GeSb2S2Te2 (Cm), at 1.5 GPa
functional: r2SCAN
cell parameter a: 13.04 Å
b-axis lattice constant: 5.785 Å
c lattice constant: 11.74 Å
calculated density: 5.252 g/cm^3
average distance from each atom to its closest neighbor: 2.564 Å
d_min(S–first shell): 2.328 Å